{"formula": "rhombohedral NaLaS2", "sg": "R-3m, no. 166", "xc": "PBEsol", "mean atomic volume [A^3/atom]": 25}
{"formula": "tetragonal Al4PNSb2", "sg": "P-4m2, no. 115", "xc": "PET-OMat-S (machine-learned potential)", "remark": "without LO-TO splitting", "highest phonon wavenumber at q = 0 (without LO–TO splitting) [1/cm]": 416}